Simulation summary

According to r2SCAN+rVV10, interstitial O at the coincidence interface of Al-terminated θ-CuAl2(001) with two sheets of graphene (area per solute 1.08 nm², commensurate at 3:20 surface cells, twist angle of 15°, in-plane strains of 3.5% and -0.4% in the graphene) (remark: not checked against measurements; an idealized interface, with no sites tried inside the graphene) has a free-surface segregation energy from an interstitial site in bulk CuAl2 (negative if bound) (solute on the CuAl2 fracture surface) of -0.57 eV. According to transition-state theory on rev-vdW-DF2//r2SCAN+rVV10, the reaction O-H* + O-GaMe2* → (O)2GaMe* + CH4 (later ligand exchange; following O-H* + GaMe3 → O-GaMe2* + CH4; the grafted Ga is bonded to one O and one OH of the surface) on hydroxylated rutile SnO₂ (110) surface with terminal and bridging OH densities of 4.7 and 4.7 nm⁻² respectively (1.29 nm² surface cell) (remark: r2SCAN+rVV10 missed its lab check on barriers; other bonds change too; sensitive to the slab's thickness) has a log10 of the rate constant of crossing the barrier in s⁻¹ (100 °C) of -2.8, a log10 of the rate constant of crossing the barrier in s⁻¹ (200 °C) of 0.4, a log10 of the rate constant of crossing the barrier in s⁻¹ (300 °C) of 2.4 and a log10 of the rate constant of crossing the barrier in s⁻¹ (400 °C) of 3.9. At the ωB97X-D3(BJ) level, the entrance-channel complex of the gas-phase RhCl(CO)₂ + H → Rh(CO)₂ + HCl abstraction (spin doublet) shows an entropy at 298 K and 1 bar relative to the separated reactants of -95.9 J/(mol K), a Rh-H distance (additional bond between the two reactants) of 1.56 Å, a Rh-H Mayer bond order (additional bond between the two reactants) of 0.92, a total Hirshfeld charge on the first reactant's atoms of 0.08 e and a net spin population on the first reactant's atoms of 0.97. At the TASK level, a Si dangling bond (backed by two Si and one Ge, a centre of the Pb family) near the interface of SiO₂ on strained Si₀.₅Ge₀.₅(001), lattice-matched in-plane to Si (z = 0.9 Å into Si₀.₅Ge₀.₅, with z = 0 at interface 1) (remark: one site in one model; the same calculation in HSE06 failed its lab check on Si and SiC) shows an effective correlation energy U (charge 0) of 0.65 eV. At the transition-state theory on r2SCAN+rVV10 level, one Xe atom in organosilicate glass (SiCOH) with CH2 as a quarter of its bridges (modelled as Si32C16O48H32) (at one cell's bottleneck, in a ring of 8 Si, 2 C and 6 O atoms, centred 1.61 Å from the nearest atom of the undisturbed glass, closest contact Xe to O 2.93 Å) (remark: not checked against measurements; the glass is a bond-switching model; may hold only below about 10^4 Pa; uncertain by an order of magnitude or more; a real film may be far more permeable) shows a log10 of the permeability in mol/(m s Pa) (that cell's, dilute gas, 25 °C) of -38.3. At the PBE0-D3(BJ)/SMD//B3LYP-D4 level, the aqueous-phase reaction between SiH₃F and H₂O forming SiH₂F(OH) and H₂ (purely implicit solvation in pure water, undissociated molecules at 1 M) (remark: checked against only a few measurements) shows a Gibbs energy of reaction at 25 °C of -78.7 kJ/mol. According to LDA, monoclinic HfO₂ (P21/c), 50% Zr on cation sites, with adjacent dopant planes stacked along the polar phase's c axis (no applied stress or strain, modeled with a Hf₁₆Zr₁₆O₆₄ cell) has a shortest edge of the pseudocubic cell of 5.066 Å, a middle edge of the pseudocubic cell of 5.162 Å and a longest edge of the pseudocubic cell of 5.227 Å. According to r2SCAN, interstitial H at the coincidence interface of Al-terminated θ-CuAl2(001) with O-terminated α-quartz SiO2(0001) (solute coverage 1 atom per 1.08 nm², 3:5 coincidence cell, 15° rotation, SiO₂ strained 3.5% and -0.4%) (remark: this method missed its lab check; an idealized interface, with no sites tried inside the SiO2; the partner has distorted; the conductor would break within itself first; the fracture surfaces are metastable; the bare oxygen-rich face may have a lower form) has a Rice-Wang change in the work of separation per solute atom (negative if embrittling) (solute on the CuAl2 fracture surface) of 0.22 eV and a change in the work of separation per area (solute on the CuAl2 fracture surface) of 0.03 J/m². At the PBEsol level, interstitial N at the Σ5 (210)[001] symmetric tilt grain boundary in CsCl-type NiAl (one solute atom per 0.73 nm²) (remark: not checked against measurements) shows a segregation energy from an interstitial site in bulk NiAl (negative if bound) (most stable site) of -1.58 eV. At the CCSD(T)//ωB97X-D3(BJ) level, the gas-phase dissociative electron attachment e⁻ + RuCl(CO) → Ru(CO)⁻ + Cl (remark: not checked against measurements; a ground state's spin is unsure; spin-contaminated) shows a thermochemical threshold energy at 0 K of 2.30 eV. According to ωB97M(2)//PBE0-D3(BJ), the gas-phase reaction [Sn(OH)4]2 → 2 Sn(OH)4 (remark: not checked against measurements) has a dissociation enthalpy at 298 K of 125.2 kJ/mol. According to r2SCAN+rVV10, Ba-doped polar orthorhombic ZrO₂ (Pca2₁) with Ba on 3.12% of cation sites and charge-compensating vacancies on 1.56% of O sites ((001) layer under equibiaxial strain of -3%, one Zr₃₁BaO₆₃ special quasi-random cell, domain-wall-free switching with interchange of spacer and polar sublayers) has a mean travel of the anions relative to the cations of 0.593 Å and an effective charge of an anion over its travel of -2.07 e. According to r2SCAN, an H atom (neighbours Zn at 1.73 Å (which has 3 O), Ga at 1.85 Å (3 O); nearest O at 2.55 and 2.77 Å) at an O vacancy holding one H (charge 0; as H on metal; the missing O was bonded to 1 Ga and 3 Zn; nearest metals Ga at 1.8 Å, Zn at 1.9 Å, Zn at 2.4 Å, Zn at 2.7 Å and Ga at 2.9 Å) in non-crystalline In–Ga–Zn oxide with [In]:[Ga]:[Zn] = 1:3:6 (remark: not checked against measurements; a learned potential made the glass; it may ionize in a larger cell; this form is never the stable one in HSE06) has an isotropic ¹H hyperfine coupling of 87.3 MHz, a principal ¹H hyperfine value (smallest in size) of 81.6 MHz, a principal ¹H hyperfine value (middle in size) of 82.5 MHz and a principal ¹H hyperfine value (largest in size) of 97.7 MHz. At the optB88-vdW//r2SCAN+rVV10 level, MoCl5 adsorbed on a full inhibitor layer of pyridine (bound by pyridine → C5H4N* + ½ H2; 4.5 per nm²), less one molecule per cell, on bare (100) face of TiN (1.78 nm² supercell) (remark: not checked against measurements) shows a molecular adsorption energy (negative if bound) of -2.88 eV. According to HSE06//r2SCAN+rVV10, AlN(10-10), with one NH2 on each top Al and one H on each top N, after adsorbing 6.5 HF per nm² (0.93 nm² cell) has a shift of the vacuum level from the unmodified surface (against the potential deep in the slab) of 0.02 eV. At the r2SCAN-D4//ωB97X-D3(BJ) level, the gas-phase dissociative electron attachment e⁻ + HfCp(NMe2) → HfCp + NMe2⁻ (remark: not checked against measurements) shows a thermochemical threshold energy at 0 K of 3.36 eV.